r²SCAN, for the best-conducting or the mean polarisation predicts that NaPt₆Ge₄ [P6̄m2] (wavelength: 633, thickness: 10) (remark: above a zero of ε1 at 0.90 eV that is too damped to count) has a lowest plasmon energy (best-conducting or mean polarization) of 17.06 eV.